{"compound": "Ti5Zr", "space_group": "P-6m2", "system": "uniaxial strain ∥ [11-20]: +1%", "method": "DFT (PBEsol)", "cell volume per atom [Å3/atom]": 18}
{"compound": "SnCa3I8", "space_group": "P3m1", "system": "(0001) biaxial strain, ε = +1%", "method": "rev-vdW-DF2", "unit-cell edge length a [Å]": 4.514, "cell parameter along the c axis [Å]": 27.71, "volumetric mass density [g cm⁻³]": 4.260, "average nearest-neighbour interatomic distance [Å]": 3.157, "minimum first-shell coordination distance d_min of I [Å]": 3.141, "maximum distance from I to its first-shell neighbors [Å]": 3.205}
{"compound": "ordered Al0.25In0.75P", "space_group": "P-43m", "system": "at the lattice parameters of AlIn3As4", "method": "DFT (PBE)", "average nearest-neighbour interatomic distance [Å]": 2.568, "mean distance between the phosphorus site and the 4 closest atoms [Å]": 2.629}
{"compound": "fcc nickel", "system": "(111) biaxial strain, ε = -1%", "method": "DFT (r2SCAN)", "DOS near E_F (about ±0.2 eV) [states/eV per atom]": 1.242, "avg. Fermi velocity v_F [10⁵ m/s]": 3.518, "spin polarization around the Fermi energy [%]": -77.18, "highest spin moment of any atom [μB]": 0.728, "observed": "unstrained Ni (fcc, Fm-3m): ordered moment = 0.6 μB (for Ni, 0 K, neutron diffraction)"}